Formula  Space group  System  Method  Substitution energy [eV]
Ba₂CuZn₃Sn₄  C222, #21  Bi atom occupying a Sn lattice site (site 1 of 3), 1/12 substitution  r2SCAN+SOC  0.12